Computed values

zinc oxide ZnO, defect pair of a Li-for-Zn substitution and a Sn-for-Zn substitution, q = +1 by r²SCAN (remark: such values missed their lab check, which had only other elements) → ΔEB(Zn 2p) relative to the perfect crystal (initial state, mean of 2 atoms 2.9 Å from the defect centre) 0.67 eV, Zn 2p initial-state CLS (binding-energy scale, perfect-crystal reference) of one atom at a distance of 3.5 Å from the defect centre 0.13 eV, initial-state ΔEB(Zn 2p) w.r.t. perfect crystal (avg. of 2 atoms at r = 4.1 Å from defect center, lower-valued of 2 site types at this r) 0.07 eV, initial-state Zn 2p core-level binding energy shift relative to the pristine crystal for an atom 4.1 Å from the defect center (higher value of 2 inequivalent site types at that distance) 1.24 eV, ΔEB(Zn 2p) relative to the perfect crystal (initial state, mean of 2 atoms 4.4 Å from the defect centre) 0.11 eV
indium gallium zinc oxide InGaZnO4 (P2/m, no. 10), Ga self-interstitial, row-type Ga/Zn order, net charge +1, at the In position surrounded by 6 O between 2.15 and 2.21 Å away by r²SCAN (remark: such values missed their lab check, which had only other elements; metastable, as the same atoms form a lower defect) → Zn 2p initial-state CLS (binding-energy scale, perfect-crystal reference) of one atom at a distance of 5.7 Å from the defect centre 0.63 eV